Simulation summary

1. Y8AsP3Sb4 [I4/mmm]: DFT-r2SCAN density of states within about 0.4 eV of the Fermi level 0.095 states/eV per atom